DFT results

Within DFT (r2SCAN), the Fe-Ga compound Fe$_2$Ga$_3$ in No. 164 is found to have a G-modulus of 60 GPa and a Young modulus of 152 GPa.
Within r²SCAN+U, ZnV$_2$O$_4$ (zinc vanadium oxide) in No. 88 is found to have a G-modulus of 72 GPa and a Young modulus of 191 GPa.
Cs2RuO4 in Pnma was studied in DFT (r2SCAN), where its G-modulus equals 10 GPa and its Young modulus equals 26 GPa.
Within DFT (r2SCAN), KTiO2 in R-3m is found to have a G-modulus of 64 GPa and a Young modulus of 161 GPa.